When a neutral S atom on N's site in clean AlN (10-10) (periodic surface cell, 1.23 nm²) is calculated with r2SCAN+rVV10 (remark: the reference's carrier lies at the surface, so it depends on that one's depth), the average S–host bond length in the topmost atomic layer is 2.30 Å, the mean distance from S in the second atomic layer to its bonded host neighbours is 2.29 Å, the average bond length between S in the third atomic layer and its host neighbors is 2.24 Å, the mean S–host nearest-neighbor distance in the fourth atomic layer is 2.23 Å and the average bond length between a S atom in the sixth atomic layer and its host neighbors is 2.21 Å.